At the r2SCAN meta-GGA level, LaRhAl2 (Cmcm) shows a real part of the dielectric function at 633 nm of -2.6 and an absorptive part ε2 of the complex permittivity for 633 nm light of 18.